DFT results

ordered In0.8Al0.2P0.2As0.8 [Cm], neutral Al on the In site (Al(In)) (site 2 of 4), 30-atom simulation cell / r2SCAN / average outward relaxation of the first-neighbor shell around the defect -0.146 Å / max. displacement of host atoms 0.148 Å
WSSe [P3m1], Se-site As (As(Se)) (site 2 of 4), 1 out of 12 / PBE+D3(BJ) / substitution energy E_sub 1.53 eV
alpha-RbC2N3, (010) surface, d_slab = 9.8 Å / PBEsol / CBM depth below vacuum 1.79 eV
ordered Mg0.5Zn0.5Si0.5Ge0.5O3 [R3], Mg-site Sb (Sb(Mg)), 1 out of 4 / PET-OMat-S+D3(BJ) (machine-learned potential) / substitution energy E_sub 6.72 eV
Cs2PdF6 [Fm-3m] / LDA / theoretical VBM–CBM gap 2.14 eV
Ni2In-type Zr2Al / PET-OMat-S (machine-learned potential) / ΔHf -0.36 eV/atom
ordered In0.5Ga0.5Bi [P-4m2], (001) surface, d_slab = 14.3 Å / vdW-DF-cx / electron work function 4.43 eV
FeB-type hafnium monosilicide [Pnma], (001) surface, d_slab = 13.0 Å / PW91 / density of states within about 0.2 eV of the Fermi energy 0.610 states/eV per atom
ZnGePAs [R3m], neutral P vacancy (V(P)), 28-atom simulation cell / PBE / average outward relaxation of the first-neighbor shell around the defect -0.122 Å / max. displacement of host atoms 0.287 Å
spinel CuTi2S4, S-site As (As(S)), 12.5% As-doped / PBEsol / lattice constant a 9.933 Å / mean dopant–neighbour distance over the 4 closest atoms 2.458 Å / ΔV_atom/V_atom 1.800 %
Hf2CuAl3 [R-3m], neutral Al vacancy (V(Al)), 24-atom simulation cell / PBE / density of states within about 0.4 eV of the Fermi energy 0.801 states/eV per atom
BiSbTe3, free-standing 2D crystal / LAK / CBM depth below vacuum 3.98 eV